compound  symmetry  case  method  remark  result
α-Al2O3  R-3c, #167  Zn–Cl complex (Zn_Al–Cl_O), charge +1, spin 1/2, about C1 symmetry, nucleus: O with 3 Al at 1.87 to 2.03 Å, with the most spin  r2SCAN on HSE06 geometries  in a test radical the isotropic part was over 25% off the all-electron value  a_iso(¹⁷O) -89.3 MHz; ¹⁷O dipolar hyperfine coupling T (A∥ = a_iso + 2T) -104 MHz
monoclinic HfO2  -  Ag substitutional on Hf, charge +2, spin 1/2, about C1 symmetry, nucleus: O with 1 Ag at 2.10 Å and 3 Hf at 2.23 to 2.50 Å, 2.56 Å from the atom with the most spin  r2SCAN on HSE06 geometries  in a test radical the isotropic part was over 25% off the all-electron value  a_iso(¹⁷O) -15.5 MHz; ¹⁷O dipolar hyperfine coupling T (A∥ = a_iso + 2T) -11.3 MHz
monoclinic ZrO2  -  Y–Ta complex (Y_Zr–Ta_Zr), charge -1, spin 1/2, about C1 symmetry, nucleus: O with 1 Ta at 2.03 Å and 2 Zr at 2.09 to 2.15 Å, 2.03 Å from the atom with the most spin  PBEsol on HSE06 geometries  -  a_iso(¹⁷O) 3.48 MHz; ¹⁷O dipolar hyperfine coupling T (A∥ = a_iso + 2T) -2.00 MHz; C_Q(¹⁷O) -1.51 MHz; net unpaired spin inside the atomic Voronoi polyhedron 0.028 electrons
α-quartz SiO2  P3221  S on O's site next to Sn on Si's site, charge -1, spin 1/2, about C1 symmetry, nucleus: O with 1 Si at 1.58 Å and 1 Sn at 1.98 Å, 1.98 Å from the atom with the most spin  PBEsol on HSE06 geometries  -  a_iso(¹⁷O) -39.5 MHz; ¹⁷O dipolar hyperfine coupling T (A∥ = a_iso + 2T) -5.80 MHz; C_Q(¹⁷O) -4.30 MHz; net unpaired spin inside the atomic Voronoi polyhedron 0.039 electrons
rutile GeO2  P42/mnm  As on Ge's site next to Si on Ge's site, charge 0, spin 1/2, about C2v symmetry, nucleus: O with 1 Si at 1.78 Å, 1 Ge at 1.93 Å and 1 As at 1.95 Å, 1.95 Å from the atom with the most spin, mean of 2 alike  PBEsol on HSE06 geometries  this charge is never the stable one  a_iso(¹⁷O) -71.9 MHz; ¹⁷O dipolar hyperfine coupling T (A∥ = a_iso + 2T) -13.8 MHz; C_Q(¹⁷O) 7.66 MHz; net unpaired spin inside the atomic Voronoi polyhedron 0.087 electrons
rutile (TiO2)  -  Ru substitutional on Ti, charge +1, spin 3/2, about D2h symmetry, nucleus: O with 1 Ru at 1.96 Å and 2 Ti at 1.99 Å, 1.96 Å from the atom with the most spin, mean of 2 alike  r2SCAN on HSE06 geometries  in a test radical the isotropic part was over 25% off the all-electron value  a_iso(¹⁷O) -2.80 MHz; ¹⁷O dipolar hyperfine coupling T (A∥ = a_iso + 2T) 2.59 MHz
bixbyite In2O3  -  Ir substitutional on In, charge +2, spin 1, on the In site with 6 O at a mean 2.18 Å, about Ci symmetry, nucleus: O with 1 Ir at 2.01 Å and 3 In at 2.23 to 2.28 Å, 2.01 Å from the atom with the most spin, mean of 2 alike  r2SCAN on HSE06 geometries  in a test radical the isotropic part was over 25% off the all-electron value  a_iso(¹⁷O) -2.87 MHz; ¹⁷O dipolar hyperfine coupling T (A∥ = a_iso + 2T) -3.66 MHz
wurtzite ZnO  -  Pd substitutional on Zn, charge 0, spin 1, about Cs symmetry, nucleus: O with 3 Zn at 1.93 to 1.97 Å and 1 Pd at 2.13 Å, 2.13 Å from the atom with the most spin, mean of 2 alike  HSE06  -  a_iso(¹⁷O) -12.0 MHz; ¹⁷O dipolar hyperfine coupling T (A∥ = a_iso + 2T) -6.52 MHz; C_Q(¹⁷O) -0.82 MHz; quadrupolar asymmetry parameter η_Q 0.85; net unpaired spin inside the atomic Voronoi polyhedron 0.100 electrons; s contribution to the site's PAW-sphere spin magnetisation 0.004 electrons